First-principles data

At the DFT-LDA level, Y-substituted wurtzite GaN (33.3% cation-site substitution) (zero stress, single Ga$_{32}$Y$_{16}$N$_{48}$ SQS, monodomain state) (remark: not checked against measurements) shows a piezoelectric constant e33 of 1.99 C/m², a piezoelectric constant e31 of -0.73 C/m², a piezoelectric constant e15 of -0.39 C/m² and a piezoelectric constant e31,f of a clamped film of -1.86 C/m². At the DFT-LDA level, polar orthorhombic (Pca21) ZrO2 with Al on 6.25% of the cation sites and compensating vacancies on 1.56% of the O sites (stress-free, one quasi-random Zr30Al2O63 cell, single domain, axis 1 the long one and 3 along the polarization as counted from fluorite) (remark: not checked against measurements; functionals disagree widely) shows a piezoelectric constant e33 of -2.04 C/m². According to r2SCAN+rVV10, polar orthorhombic (Pca21) Hf0.5Zr0.5O2 with Sr on 3.12% of the cation sites and compensating vacancies on 1.56% of the O sites ((001) film at +2% biaxial strain, one quasi-random Zr16Hf15SrO63 cell, single domain, axis 1 the long one and 3 along the polarization as counted from fluorite) (remark: not checked against measurements) has a piezoelectric constant e33 of -2.10 C/m², a piezoelectric constant e31 of -2.85 C/m², a piezoelectric constant e32 of -2.06 C/m², a piezoelectric constant e15 of -0.56 C/m² and a piezoelectric constant e24 of 0.42 C/m². According to DFT (r2SCAN), Sr and Hf co-doped wurtzite AlN (25% and 25% of cation sites, respectively) (zero stress, single Al$_{24}$Sr$_{12}$Hf$_{12}$N$_{48}$ SQS, monodomain state) (remark: not checked against measurements) has a piezoelectric constant e33 of 1.65 C/m², a piezoelectric constant e31 of -0.40 C/m², a piezoelectric constant e15 of -0.30 C/m² and a piezoelectric constant e31,f of a clamped film of -1.41 C/m². At the r2SCAN+rVV10 level, polar Pca2₁ HfO$_{2}$ with cation-site fractions of 6.25% Al and 6.25% Ta ((001) film with ε$_{xx}$ = ε$_{yy}$ = -2% in the film plane, one quasirandom Hf$_{28}$Al$_{2}$Ta$_{2}$O$_{64}$ supercell, monodomain, index 1 for the long axis, index 3 for the polarization direction relative to fluorite) (remark: not checked against measurements) shows a piezoelectric constant e33 of -0.83 C/m², a piezoelectric constant e31 of -1.28 C/m², a piezoelectric constant e32 of -1.55 C/m², a piezoelectric constant e15 of -0.18 C/m² and a piezoelectric constant e24 of 0.66 C/m². At the DFT (r2SCAN) level, Ca and Hf co-doped wurtzite AlN (16.7% and 16.7% of cation sites, respectively) (zero stress, single Al$_{32}$Ca$_{8}$Hf$_{8}$N$_{48}$ SQS, monodomain state) (remark: not checked against measurements) shows a piezoelectric constant e33 of 1.61 C/m², a piezoelectric constant e31 of -0.73 C/m², a piezoelectric constant e15 of -0.30 C/m² and a piezoelectric constant e31,f of a clamped film of -1.54 C/m². According to r2SCAN+rVV10, wurtzite AlN with Mg on 8.33% of the cation sites and Zr on 8.33% of the cation sites ((0001) film at +1% biaxial strain, one quasi-random Al40Mg4Zr4N48 cell, single domain) (remark: not checked against measurements) has a piezoelectric constant e33 of 2.16 C/m², a piezoelectric constant e31 of -0.62 C/m², a piezoelectric constant e15 of -0.25 C/m² and a piezoelectric constant e31,f of a clamped film of -1.51 C/m². At the hybrid DFT (HSE06) level, polar orthorhombic (Pca21) Hf$_{0.5}$Zr$_{0.5}$O$_{2}$ with Ti on 12.5% of the cation sites (no applied stress, random alloy modelled by one Hf$_{14}$Zr$_{14}$Ti$_{4}$O$_{64}$ SQS, single-domain, axis convention: 1 the longest axis, 3 parallel to P on the fluorite-referenced branch) (remark: not checked against measurements; functionals disagree widely) shows a piezoelectric constant e33 of -3.11 C/m². According to DFT-LDA, charge-compensated wurtzite GaN with 4.17% of the cation sites and 4.17% of the N sites vacant (Ga$_{46}$N$_{46}$ supercell, zero stress, monodomain) (remark: not checked against measurements) has a piezoelectric constant e33 of 0.56 C/m², a piezoelectric constant e31 of -0.76 C/m², a piezoelectric constant e15 of -0.31 C/m² and a piezoelectric constant e31,f of a clamped film of -0.91 C/m². According to r2SCAN+rVV10, Li and Y co-doped wurtzite ZnO (16.7% and 16.7% of cation sites, respectively) (zero stress, single Zn$_{32}$Li$_{8}$Y$_{8}$O$_{48}$ SQS, monodomain state) (remark: not checked against measurements) has a piezoelectric constant e33 of 1.67 C/m², a piezoelectric constant e31 of -0.55 C/m², a piezoelectric constant e15 of -0.43 C/m² and a piezoelectric constant e31,f of a clamped film of -1.52 C/m². At the DFT (r2SCAN) level, Ca and Ti co-doped wurtzite AlN (12.5% and 12.5% of cation sites, respectively) (zero stress, single Al$_{36}$Ca$_{6}$Ti$_{6}$N$_{48}$ SQS, monodomain state) (remark: not checked against measurements) shows a piezoelectric constant e33 of 1.62 C/m², a piezoelectric constant e31 of -0.51 C/m², a piezoelectric constant e15 of -0.27 C/m² and a piezoelectric constant e31,f of a clamped film of -1.19 C/m². At the DFT (PBEsol) level, wurtzite GaN with B on 12.5% of the cation sites (stress-free, one quasi-random Ga42B6N48 cell, single domain) (remark: not checked against measurements; functionals disagree widely) shows a piezoelectric constant e33 of 0.43 C/m². According to DFT-LDA, polar orthorhombic (Pca21) Hf$_{0.5}$Zr$_{0.5}$O$_{2}$ with Si on 9.38% of the cation sites (no applied stress, random alloy modelled by one Zr$_{15}$Hf$_{14}$Si$_{3}$O$_{64}$ SQS, single-domain, axis convention: 1 the longest axis, 3 parallel to P on the fluorite-referenced branch) (remark: not checked against measurements; functionals disagree widely) has a piezoelectric constant e33 of -1.87 C/m². According to DFT (PBEsol), polar orthorhombic (Pca21) ZrO2 with Ge on 6.25% of the cation sites ((001) film at +2% biaxial strain, one quasi-random Zr30Ge2O64 cell, single domain, axis 1 the long one and 3 along the polarization as counted from fluorite) (remark: not checked against measurements) has a piezoelectric constant e33 of -2.19 C/m², a piezoelectric constant e31 of -2.88 C/m², a piezoelectric constant e32 of -1.99 C/m², a piezoelectric constant e15 of -0.56 C/m² and a piezoelectric constant e24 of 0.81 C/m². At the DFT (PBEsol) level, Y-substituted wurtzite Al$_{0.67}$Sc$_{0.33}$N (16.7% cation-site substitution) ((0001) film, 0% biaxial strain, one Al$_{24}$Sc$_{16}$Y$_{8}$N$_{48}$ SQS, single-domain) (remark: not checked against measurements) shows a piezoelectric constant e33 of 3.20 C/m², a piezoelectric constant e31 of -0.86 C/m², a piezoelectric constant e15 of -0.23 C/m² and a piezoelectric constant e31,f of a clamped film of -3.66 C/m². According to r2SCAN+rVV10, polar orthorhombic (Pca21) HfO2 with Y on 12.5% of the cation sites and compensating vacancies on 3.12% of the O sites, with the dopants clustered on neighbouring sites (stress-free, Hf28Y4O62 cell, single domain, axis 1 the long one and 3 along the polarization as counted from fluorite) (remark: not checked against measurements; functionals disagree widely) has a piezoelectric constant e33 of 0.07 C/m².